{"formula": "Pb₃SO₆", "sg": "Cmcm, orthorhombic", "xc": "PBE0@PBE", "computed band gap [eV]": 4.6}